DFT results

When Na2Li2PtO4 in #12 is calculated with SevenNet-0 (machine-learned potential), the polycrystalline shear modulus in the Voigt-Reuss-Hill approximation is 34.41 GPa, the Hill-averaged Young's modulus is 87.34 GPa, the VRH Poisson's ratio is 0.269, the longitudinal sound velocity vl (polycrystalline) is 4.661 km s⁻¹, the shear sound speed (polycrystalline) is 2.620 km s⁻¹ and the θD from elastic constants is 381.9 K.
We ran LDA on Zn4Te3Se in Amm2 and found that its hole effective mass mh* harmonically averaged over directions is 0.244 mₑ.
When ordered In0.5Ga0.5BN2 in #121 is calculated with DD-PBE0, the computed direct gap Eg,dir is 3.233 eV.
When GaAl5P6 in #115 is calculated with r²SCAN-L, the average volume per atom is 20.3 Å³/atom.
When YRu2P2 in #139 is calculated with SG4, the ΔEf is -1.13 eV atom⁻¹.
We ran r2SCAN on LaGaOSe2 in #39 and found that its hole effective mass mh* harmonically averaged over directions is 0.529 mₑ.
When SnTe3 in #123 is calculated with r2SCAN, the average volume per atom is 32.4 Å³/atom.
We ran DD-RSH-CAM on Cs2PbBr4 in #12 (+2% (010) biaxial strain) and found that its computed energy gap is 5.13 eV.
We ran HSE06 on NaHBrI in #6 and found that its computed energy gap is 4.42 eV.
When In7N3As3Sb in Imm2 is calculated with PBEsol (remark: without LO-TO splitting), the top zone-centre optical mode is 478 cm-1.
We ran PBEsol on CsRb2YI6 in #146 and found that its compression modulus is 9 GPa.
When Ra2SrSeS2 in C2/c is calculated with PBEsol, the shear sound speed (polycrystalline) is 2.060 km s⁻¹ and the θD from elastic constants is 212.1 K.
When BaSb2O6 (barium metaantimonate) in #123 is calculated with HSE06 (remark: doubtful), the computed energy gap is 0.71 eV.
When ordered CsNa0.25Li0.75Se in #121 is calculated with mBJ, the electron band mass is 0.73 mₑ.
We ran PBEsol on ordered Ga0.25Al0.75As in #6 and found that its compression modulus is 72 GPa.
We ran r2SCAN on CaZrIr2Al in #119 and found that its average volume per atom is 20.2 Å³/atom.